1. orthorhombic V$_{4}$AlGa [#65]: LAK density of states within about 0.2 eV of the Fermi level 0.899 states/eV per atom
2. orthorhombic BaLuCuS$_{2}$Te [#63]: PET-MAD-S 1.6+D3(BJ) (machine-learned potential) volume 25.7 Å³ per atom
3. tetragonal Au$_{3}$Pd$_{4}$ [#139]: r2SCAN density 14.93 g/cm³, mean distance to the nearest neighbour 2.759 Å, lattice constant a 3.345 Å, lattice constant c 20.21 Å, mean distance from the Pd site to its 10 nearest neighbours 2.786 Å
4. monoclinic C$_{10}$H$_{10}$F$_{4}$N$_{2}$Zn [#14]: HSE06+D3(BJ) volume 9.8 Å³ per atom